Simulation summary

- TiTa2Nb2 [C2/m]: linear response in PBEsol, with spin-orbit coupling electron-phonon coupling λ, with spin-orbit coupling 1.41
- Ta2Te [No. 129]: linear response in PBEsol, with spin-orbit coupling electron-phonon coupling λ, with spin-orbit coupling 0.63
- Ta2Al4C5 [No. 166]: linear response in PBEsol, with spin-orbit coupling electron-phonon coupling λ, with spin-orbit coupling 0.62